Computed values

DFT-PBEsol run on hexagonal Ni2Ge (nickel germanide) (P63/mmc), at p = 6 GPa finished: cell parameter a = 3.942 angstrom, cell parameter along the c axis = 4.955 angstrom, ρ = 9.464 g/cm³, ⟨d_NN⟩ = 2.343 angstrom, minimum distance from Ge to its nearest neighbors = 2.276 angstrom, longest Ge–X distance (X = first-shell neighbor) = 2.591 angstrom [measured: Ni2Ge (NiAs type, P63/mmc) at ambient pressure: a = 3.96 Å]
PBE+U run on monoclinic Tl4TiCrO6 (thallium titanium chromium oxide) (C2/c) finished: cell parameter a = 5.485 angstrom, lattice parameter b = 9.661 angstrom, cell parameter along the c axis = 14.60 angstrom, β (conventional cell) = 93.20 deg
DFT-PBEsol run on orthorhombic ZrO2 (zirconium oxide) (Pbcn) finished: cell parameter a = 4.859 angstrom, lattice parameter b = 5.827 angstrom, cell parameter along the c axis = 16.07 angstrom, ρ = 5.397 g/cm³, ⟨d_NN⟩ = 2.076 angstrom [measured: ZrO2 (monoclinic, P21/c): density 5.83 g/cm³ (theoretical density)]
rev-vdW-DF2 run on rhombohedral AlBPSb (R3m) finished: cell parameter a = 3.161 angstrom, cell parameter along the c axis = 25.81 angstrom, ρ = 4.251 g/cm³, ⟨d_NN⟩ = 2.171 angstrom
DFT-PBEsol run on 21R-CSi finished: cell parameter a = 3.081 angstrom, cell parameter along the c axis = 52.90 angstrom, ρ = 3.216 g/cm³, ⟨d_NN⟩ = 1.886 angstrom, shortest distance between silicon and a neighbouring atom = 1.885 angstrom [measured: a = 3.08, c = 52.89 Å (21R); CSi (α, P63mc): density 3.2 g/cm³ (ceramic, sintered)]
r2SCAN+D3(BJ) run on trigonal Al3B5N8 (P3m1) finished: cell parameter a = 2.624 angstrom, cell parameter along the c axis = 27.13 angstrom, ρ = 2.535 g/cm³, ⟨d_NN⟩ = 1.623 angstrom
DFT-PBE run on orthorhombic WNbO4 (tungsten niobium oxide) (Cmmm), at p = 4 GPa finished: cell parameter a = 7.065 angstrom, lattice parameter b = 7.011 angstrom, cell parameter along the c axis = 2.781 angstrom, ρ = 8.216 g/cm³, ⟨d_NN⟩ = 1.997 angstrom, mean distance between the tungsten site and the 6 closest atoms = 2.017 angstrom
DFT-PBE run on hexagonal HoNi3Ga2 intermetallic (P-62m) finished: cell parameter a = 8.752 angstrom, cell parameter along the c axis = 4.069 angstrom
DFT-PBE run on hexagonal CaClF (P63/mmc), -1% (11-20) biaxial strain finished: cell parameter a = 3.906 angstrom, cell parameter along the c axis = 8.329 angstrom, ρ = 2.824 g/cm³, ⟨d_NN⟩ = 2.517 angstrom, minimum distance from Cl to its nearest neighbors = 3.033 angstrom, longest Cl–X distance (X = first-shell neighbor) = 3.101 angstrom
PBE+D3(BJ) run on trigonal ordered In0.25Ga0.75Se (P3m1), +2.4% uniaxial strain parallel to [11-20] finished: cell parameter a = 3.838 angstrom, cell parameter along the c axis = 15.97 angstrom, ρ = 5.139 g/cm³, ⟨d_NN⟩ = 2.513 angstrom, minimum distance from Ga to its nearest neighbors = 2.448 angstrom, longest Ga–X distance (X = first-shell neighbor) = 2.621 angstrom
DFT-r2SCAN run on trigonal CN2VW2 (P3m1), at p = 2 GPa finished: cell parameter a = 3.048 angstrom, cell parameter along the c axis = 17.38 angstrom, ρ = 10.90 g/cm³, ⟨d_NN⟩ = 1.925 angstrom
DFT-PBEsol run on orthorhombic Ge2O8SiW (Cmm2) finished: cell parameter a = 6.196 angstrom, lattice parameter b = 6.271 angstrom, cell parameter along the c axis = 5.980 angstrom, ρ = 6.936 g/cm³, ⟨d_NN⟩ = 1.852 angstrom